Calculated properties

- amorphous multicomponent oxide with In, Ga and Zn cations in a mole ratio of 5:1:3, 11 non-hydroxyl O atoms (those within 4 Å of the defect) at interstitial H (charge +1; as a hydroxyl; nearest metals Zn at 2.6 Å, In at 2.6 Å, In at 2.7 Å, In at 2.7 Å and In at 2.8 Å): DFT (r2SCAN) (remark: not checked against measurements; a learned potential made the glass; without the cell's charged background, about 0.2 eV higher per unit of positive charge) mean O 1s ΔBE (initial state, same atoms, defective minus defect-free) 0.07 eV
- amorphous indium-gallium oxide (1:2 In:Ga), 14 O atoms (those within 4 Å of the defect) at an O vacancy holding one H (charge -1; as H on metal; the missing O was bonded to 3 In and 1 Ga; nearest metals Ga at 1.8 Å, In at 2.2 Å, In at 2.4 Å, In at 2.7 Å and Ga at 2.8 Å): DFT (r2SCAN) (remark: not checked against measurements; a learned potential made the glass; metals trap two of the electrons, and in HSE06 such forms are almost never as stable as charge +1; includes a lasting rearrangement of the glass; without the cell's charged background, about 0.2 eV higher per unit of positive charge) mean O 1s ΔBE (initial state, same atoms, defective minus defect-free) 0.09 eV
- amorphous gallium-zinc oxide (1:2 Ga:Zn), 16 O atoms (those within 4 Å of the defect) at an O vacancy holding one H (charge +1; as H on metal; the missing O was bonded to 1 Ga and 3 Zn; nearest metals Ga at 1.8 Å, Zn at 2.3 Å, Zn at 2.4 Å, Zn at 2.5 Å and Zn at 3.6 Å): DFT (r2SCAN) (remark: not checked against measurements; a learned potential made the glass; without the cell's charged background, about 0.2 eV higher per unit of positive charge) mean O 1s ΔBE (initial state, same atoms, defective minus defect-free) -0.06 eV
- amorphous indium-zinc oxide (2:1 In:Zn), 12 non-hydroxyl O atoms (those within 4 Å of the defect) at interstitial H (charge -1; as a hydroxyl; nearest metals Zn at 2.4 Å, In at 2.6 Å, In at 2.7 Å, Zn at 2.8 Å and In at 2.9 Å): DFT (r2SCAN) (remark: not checked against measurements; a learned potential made the glass; it may ionize in a larger cell; metals trap two of the electrons, and in HSE06 such forms are almost never as stable as charge +1; includes a lasting rearrangement of the glass; without the cell's charged background, about 0.2 eV higher per unit of positive charge) mean O 1s ΔBE (initial state, same atoms, defective minus defect-free) 0.22 eV
- amorphous In-Ga oxide (In:Ga = 1:1), 11 non-hydroxyl O atoms (those within 4 Å of the defect) at interstitial H (charge -1; as a hydroxyl; nearest metals In at 2.4 Å, Ga at 2.4 Å, Ga at 2.5 Å, Ga at 2.8 Å and Ga at 3.1 Å): DFT (r2SCAN) (remark: not checked against measurements; a learned potential made the glass; it may ionize in a larger cell; metals trap two of the electrons, and in HSE06 such forms are almost never as stable as charge +1; without the cell's charged background, about 0.2 eV higher per unit of positive charge) mean O 1s ΔBE (initial state, same atoms, defective minus defect-free) -0.13 eV
- amorphous gallium-zinc oxide (1:5 Ga:Zn), 18 non-hydroxyl O atoms (those within 4 Å of the defect) at an O vacancy holding two H (charge +2; as one H on metal and a hydroxyl; the missing O was bonded to 4 Zn; nearest metals Zn at 1.9 Å, Zn at 2.0 Å, Zn at 2.4 Å, Zn at 2.7 Å and Zn at 3.5 Å): DFT (r2SCAN) (remark: not checked against measurements; a learned potential made the glass; without the cell's charged background, about 0.2 eV higher per unit of positive charge) mean O 1s ΔBE (initial state, same atoms, defective minus defect-free) 0.22 eV
- amorphous In-Ga-Zn oxide (In:Ga:Zn = 2:1:3), 15 O atoms (those within 4 Å of the defect) at an O vacancy holding one H (charge -1; as H on metal; the missing O was bonded to 2 In and 2 Zn; nearest metals Zn at 1.5 Å, In at 1.7 Å, Zn at 2.1 Å, In at 2.5 Å and In at 3.5 Å): DFT (r2SCAN) (remark: not checked against measurements; a learned potential made the glass; it may ionize in a larger cell; metals trap two of the electrons, and in HSE06 such forms are almost never as stable as charge +1; without the cell's charged background, about 0.2 eV higher per unit of positive charge) mean O 1s ΔBE (initial state, same atoms, defective minus defect-free) -0.11 eV
- amorphous multicomponent oxide with In, Ga and Zn cations in a mole ratio of 1:1:4, 11 O atoms (those within 4 Å of the defect) at interstitial H (charge -1; as H on metal; nearest metals Zn at 1.7 Å, In at 2.0 Å, Zn at 2.8 Å, In at 3.3 Å and Zn at 3.4 Å): DFT (r2SCAN) (remark: not checked against measurements; a learned potential made the glass; usually not the lowest form at this charge; without the cell's charged background, about 0.2 eV higher per unit of positive charge) mean O 1s ΔBE (initial state, same atoms, defective minus defect-free) -0.15 eV
- amorphous In-Ga-Zn oxide (In:Ga:Zn = 1:1:2), 12 O atoms (those within 4 Å of the defect) at an O vacancy (charge 0; the missing O was bonded to 2 Ga and 1 Zn; nearest metals Zn at 1.5 Å, Ga at 1.8 Å, Ga at 2.1 Å, Zn at 3.1 Å and Zn at 3.3 Å): DFT (r2SCAN) (remark: not checked against measurements; a learned potential made the glass; includes a lasting rearrangement of the glass) mean O 1s ΔBE (initial state, same atoms, defective minus defect-free) -0.14 eV
- amorphous multicomponent oxide with In, Ga and Zn cations in a mole ratio of 2:3:1, 13 O atoms (those within 4 Å of the defect) at an O vacancy (charge +2; the missing O was bonded to 1 In and 2 Ga; nearest metals Ga at 1.9 Å, Ga at 2.3 Å, In at 2.5 Å, In at 3.0 Å and Ga at 3.2 Å): DFT (r2SCAN) (remark: not checked against measurements; a learned potential made the glass; without the cell's charged background, about 0.2 eV higher per unit of positive charge) mean O 1s ΔBE (initial state, same atoms, defective minus defect-free) 0.39 eV
- amorphous gallium-zinc oxide (2:1 Ga:Zn), 13 O atoms (those within 4 Å of the defect) at an O vacancy holding one H (charge -1; as H on metal; the missing O was bonded to 3 Ga; nearest metals Ga at 1.5 Å, Ga at 1.7 Å, Ga at 2.1 Å, Zn at 3.6 Å and Ga at 3.6 Å): DFT (r2SCAN) (remark: not checked against measurements; a learned potential made the glass; metals trap two of the electrons; without the cell's charged background, about 0.2 eV higher per unit of positive charge) mean O 1s ΔBE (initial state, same atoms, defective minus defect-free) -0.19 eV
- amorphous indium-gallium oxide (2:1 In:Ga), 14 O atoms (those within 4 Å of the defect) at an O vacancy (charge 0; the missing O was bonded to 2 In and 1 Ga; nearest metals Ga at 1.6 Å, In at 1.9 Å, In at 2.6 Å, Ga at 3.1 Å and In at 3.6 Å): DFT (r2SCAN) (remark: not checked against measurements; a learned potential made the glass) mean O 1s ΔBE (initial state, same atoms, defective minus defect-free) -0.01 eV
- amorphous In-Ga oxide (In:Ga = 1:5), 15 O atoms (those within 4 Å of the defect) at an O vacancy holding one H (charge -1; as H on metal; the missing O was bonded to 1 In and 2 Ga; nearest metals Ga at 1.3 Å, Ga at 2.0 Å, In at 2.2 Å, Ga at 3.5 Å and Ga at 3.6 Å): DFT (r2SCAN) (remark: not checked against measurements; a learned potential made the glass; metals trap two of the electrons, and in HSE06 such forms are almost never as stable as charge +1; without the cell's charged background, about 0.2 eV higher per unit of positive charge) mean O 1s ΔBE (initial state, same atoms, defective minus defect-free) -0.18 eV
- In2O3 (amorphous), 11 O atoms (those within 4 Å of the defect) at interstitial H (charge -1; as H on metal; nearest metals In at 1.9 Å, In at 2.8 Å, In at 2.8 Å, In at 3.1 Å and In at 3.5 Å): DFT (r2SCAN) (remark: not checked against measurements; a learned potential made the glass; usually not the lowest form at this charge; without the cell's charged background, about 0.2 eV higher per unit of positive charge) mean O 1s ΔBE (initial state, same atoms, defective minus defect-free) -0.07 eV
- amorphous multicomponent oxide with In, Ga and Zn cations in a mole ratio of 10:1:1, 12 O atoms (those within 4 Å of the defect) at an O vacancy (charge +2; the missing O was bonded to 4 In; nearest metals In at 2.2 Å, In at 2.4 Å, In at 2.7 Å, In at 2.8 Å and In at 3.5 Å): DFT (r2SCAN) (remark: not checked against measurements; a learned potential made the glass; without the cell's charged background, about 0.2 eV higher per unit of positive charge) mean O 1s ΔBE (initial state, same atoms, defective minus defect-free) 0.28 eV
- amorphous indium-zinc oxide (1:5 In:Zn), 9 O atoms (those within 4 Å of the defect) at interstitial H (charge -1; as H on metal; nearest metals Zn at 1.6 Å, Zn at 1.7 Å, Zn at 2.4 Å, Zn at 2.5 Å and In at 3.1 Å): DFT (r2SCAN) (remark: not checked against measurements; a learned potential made the glass; usually not the lowest form at this charge; without the cell's charged background, about 0.2 eV higher per unit of positive charge) mean O 1s ΔBE (initial state, same atoms, defective minus defect-free) -0.19 eV
- amorphous multicomponent oxide with In, Ga and Zn cations in a mole ratio of 3:2:1, 13 O atoms (those within 4 Å of the defect) at interstitial H (charge -1; as H on metal; nearest metals Zn at 1.8 Å, In at 1.9 Å, Ga at 2.6 Å, Ga at 3.0 Å and In at 3.0 Å): DFT (r2SCAN) (remark: not checked against measurements; a learned potential made the glass; usually not the lowest form at this charge; without the cell's charged background, about 0.2 eV higher per unit of positive charge) mean O 1s ΔBE (initial state, same atoms, defective minus defect-free) -0.10 eV
- amorphous multicomponent oxide with In, Ga and Zn cations in a mole ratio of 1:3:6, 15 O atoms (those within 4 Å of the defect) at an O vacancy with one H 2.5 Å away (charge -1; as H on metal; the missing O was bonded to 1 Ga and 2 Zn; the metals nearest to the vacant site are Zn at 1.3 Å, Ga at 1.7 Å, Ga at 2.8 Å, Zn at 2.9 Å and Zn at 3.4 Å): DFT (r2SCAN) (remark: not checked against measurements; a learned potential made the glass; metals trap two of the electrons, and in HSE06 such forms are almost never as stable as charge +1; without the cell's charged background, about 0.2 eV higher per unit of positive charge) mean O 1s ΔBE (initial state, same atoms, defective minus defect-free) -0.11 eV
- amorphous indium-zinc oxide (1:3 In:Zn), 12 O atoms (those within 4 Å of the defect) at an O vacancy (charge 0; the missing O was bonded to 1 In and 3 Zn; nearest metals Zn at 1.6 Å, Zn at 1.8 Å, Zn at 1.8 Å, In at 2.6 Å and Zn at 3.1 Å): DFT (r2SCAN) (remark: not checked against measurements; a learned potential made the glass) mean O 1s ΔBE (initial state, same atoms, defective minus defect-free) 0.01 eV
- amorphous In-Ga oxide (In:Ga = 3:1), 11 O atoms (those within 4 Å of the defect) at an O vacancy (charge +2; the missing O was bonded to 3 In; nearest metals In at 2.2 Å, In at 2.3 Å, In at 2.4 Å, Ga at 3.6 Å and Ga at 3.8 Å): DFT (r2SCAN) (remark: not checked against measurements; a learned potential made the glass; includes a lasting rearrangement of the glass; without the cell's charged background, about 0.2 eV higher per unit of positive charge) mean O 1s ΔBE (initial state, same atoms, defective minus defect-free) 0.27 eV
- amorphous multicomponent oxide with In, Ga and Zn cations in a mole ratio of 5:1:6, 10 O atoms (those within 4 Å of the defect) at an O vacancy (charge 0; the missing O was bonded to 1 In and 2 Zn; nearest metals In at 1.3 Å, Zn at 1.7 Å, Zn at 2.7 Å, Zn at 2.8 Å and Zn at 3.2 Å): DFT (r2SCAN) (remark: not checked against measurements; a learned potential made the glass; includes a lasting rearrangement of the glass) mean O 1s ΔBE (initial state, same atoms, defective minus defect-free) 0.03 eV
- amorphous In-Ga-Zn oxide (In:Ga:Zn = 1:2:1), 15 O atoms (those within 4 Å of the defect) at an O vacancy holding one H (charge -1; as H on metal; the missing O was bonded to 2 In and 1 Ga; nearest metals Zn at 1.6 Å, Ga at 1.7 Å, In at 2.3 Å, In at 2.5 Å and In at 3.7 Å): DFT (r2SCAN) (remark: not checked against measurements; a learned potential made the glass; metals trap two of the electrons, and in HSE06 such forms are almost never as stable as charge +1; without the cell's charged background, about 0.2 eV higher per unit of positive charge) mean O 1s ΔBE (initial state, same atoms, defective minus defect-free) -0.07 eV
- amorphous gallium-zinc oxide (1:1 Ga:Zn), 14 O atoms (those within 4 Å of the defect) at an O vacancy holding one H (charge -1; as H on metal; the missing O was bonded to 2 Ga and 1 Zn; nearest metals Ga at 1.4 Å, Ga at 2.0 Å, Zn at 2.0 Å, Ga at 3.3 Å and Ga at 3.5 Å): DFT (r2SCAN) (remark: not checked against measurements; a learned potential made the glass; metals trap two of the electrons; includes a lasting rearrangement of the glass; without the cell's charged background, about 0.2 eV higher per unit of positive charge) mean O 1s ΔBE (initial state, same atoms, defective minus defect-free) -0.02 eV
- amorphous gallium-zinc oxide (5:1 Ga:Zn), 15 non-hydroxyl O atoms (those within 4 Å of the defect) at two interstitial H from a split H2 (charge 0; as one H on metal and a hydroxyl; the metals nearest to either H are Ga at 1.6 Å, Ga at 2.4 Å, Ga at 2.5 Å, Zn at 2.8 Å and Ga at 3.0 Å): DFT (r2SCAN) (remark: not checked against measurements; a learned potential made the glass) mean O 1s ΔBE (initial state, same atoms, defective minus defect-free) -0.06 eV